When the (S_O–Y_Hf) defect complex in monoclinic hafnium dioxide (charge +1, on the O site with 3 Hf at 2.04 to 2.14 Å, atom: Y with 6 O at 2.12 to 2.32 Å and 1 S at 2.71 Å, part of the defect) is calculated with PBEsol ΔSCF on r²SCAN geometries (remark: such values missed their lab check, which had only other elements), the core-level Y 3d binding-energy shift (relative to Y on Hf's site at charge -1) is 0.74 eV. We ran r²SCAN ΔSCF on Y on Ge's site next to a vacancy of O in α-quartz GeO2 (space group P3121) (charge +1, atom: Y with 4 O at 2.05 to 2.94 Å, part of the defect) (remark: such values missed their lab check, which had only other elements) and found that its core-level Y 3d binding-energy shift (relative to Y on Ge's site at charge -1) is 2.41 eV, its initial-state part of the Y 3d shift (relative to Y on Ge's site at charge -1) is 2.48 eV and its final-state (screening) part of the Y 3d shift (relative to Y on Ge's site at charge -1) is -0.07 eV. We ran r²SCAN ΔSCF on the (Ga_Al–Y_Al) defect complex in wurtzite aluminium nitride (space group P6_3mc) (charge 0, atom: Y with 5 N at 2.16 to 2.92 Å, part of the defect) (remark: such values missed their lab check, which had only other elements) and found that its core-level Y 3d binding-energy shift (relative to Y on Al's site at charge 0) is -0.04 eV, its initial-state part of the Y 3d shift (relative to Y on Al's site at charge 0) is -0.04 eV and its final-state (screening) part of the Y 3d shift (relative to Y on Al's site at charge 0) is 0.00 eV.